DFT results

formula	symmetry	functional	E_mix (ref. PbS₂ and SnS₂, both I4/mcm) [meV atom⁻¹]
SnPbS₄	I422	PET-OMAD-S (machine-learned potential)	0.630